Computed values

formula  space group  case  functional  result
InGa3AsSb3  R3m  -1.5% biaxial strain in the (0001) plane  r²SCAN  lattice constant a 4.268 Å; lattice constant c 42.93 Å; density 5.621 g/cm³; mean distance to the nearest neighbour 2.593 Å; shortest distance from As to its first shell of neighbours 2.459 Å; longest distance from As to its first shell of neighbours 2.569 Å
ZnHgCd₂S₄  P-4m2, tetragonal  -  Stillinger-Weber (force field)  elastic constant C44 32.96 GPa; Poisson's ratio (Hill average) 0.298; longitudinal speed of sound in a polycrystal 4.522 km/s; transverse speed of sound in a polycrystal 2.424 km/s; elastic Debye temperature 281.2 K